DFT results

HfPdSi (space group P2_1/m, monoclinic) by GGA-PBEsol => DOS near EF (about ±0.4 eV) 0.314 states/eV per atom
Ca2PdAu (space group P2_1/m, monoclinic), (010) facet, 8.9 Å slab by GGA-PBEsol => DOS near EF (about ±0.2 eV) 0.491 states/eV per atom
Mg3Cd4Se2Te5 (space group P1, triclinic), Ga_Cd (site 1 of 4), 1 out of 8 by HSE06 (remark: doubtful: it includes the strain energy of another functional's geometry) => substitutional energy 1.3 eV
TiNbMo2 (space group Fm-3m, cubic) by PET-MAD-S 1.6 (machine-learned potential) => bulk modulus K 149 GPa